DFT results

compound & space group & system & method & remark & result \\
\hline
Y2ScN3 & P-3m1 & (11-20) surface, 6.7 Å film & r2SCAN+SOC & - & E_vac − E_VBM 3.11 eV \\
Ag2CuInS4 & I-4 & (100) surface, 11.2 Å film & HSE06 hybrid DFT & doubtful: it includes the strain energy of another functional's geometry & surface energy γ 0.09 J/m² \\